4H-SiC (P63mc), Fe on Si's site, 4H polytype, hexagonal (h) Si site, charge +1, 1 unpaired electron, no free-carrier scattering, 1e20 defects/cm³ by HSE06 (partly with r2SCAN force constants) + T-matrix and Boltzmann transport (remark: the same calculation in r2SCAN missed its lab check on dopants that give free carriers; leaves out scattering by the defect's spin or reorientation; from a small supercell, whose images affect the defect strongly) → mean phonon-defect scattering rate at 2 THz (mass perturbation only) 0.076 ns⁻¹, mean phonon-defect scattering rate at 3 THz (mass perturbation only) 0.44 ns⁻¹, mean phonon-defect scattering rate at 4 THz (mass perturbation only) 1.8 ns⁻¹, mean phonon-defect scattering rate at 6 THz (mass perturbation only) 22 ns⁻¹, mean phonon-defect scattering rate at 8 THz (mass perturbation only) 99 ns⁻¹, mean phonon-defect scattering rate at 12 THz (mass perturbation only) 46 ns⁻¹